Simulation summary

According to r2SCAN, TaVNi14 (P4/mmm, tetragonal) has a site-resolved magnetic moment (Ta) of -0.06 Bohr magnetons and a site-resolved magnetic moment (V) of -0.49 Bohr magnetons.